Task: estimate the r2SCAN+rVV10 result for Tl₃ErBi₂Se₆ (C2/m).
Answer: cell volume per atom 29.0 Å³ per atom

Q: What does r2SCAN+rVV10 give for Ag2Cu(SeO3)2 (C2/m)?
A: The conduction-band effective mass along b is 3.9 m_0 and the m_e* at 3° from the ab-plane normal is 29 m_0.